First-principles data

| formula | symmetry | system | functional | computed band gap E_g [eV] |
|---|---|---|---|---|
| In₅GaNAs₅ | Cm | - | DFT (LDA) | 0.00 |
| Sc₂PtCu₂ | I4/mmm | - | DFT-PBEsol | 0.00 |
| Na3ClI2 | Imm2 | - | hybrid DFT (HSE06) | 4.61 |
| AlB₂ | P6/mmm | uniaxial [112̄0] strain of +1% | HSE12s | 0.00 |
| C₇H₇ClO₄ | P1̄ | - | DSH | 5.62 |
| Zr₂TiGe₂ | P4/mbm | - | WC | 0.00 |
| InGaAl2P4 | P222 | - | hybrid DFT (HSE06) | 0.00 |
| UPd₅Al₂ | I4/mmm | under biaxial strain of +1.5% in the (110) plane | PBEsol+SOC | 0.00 |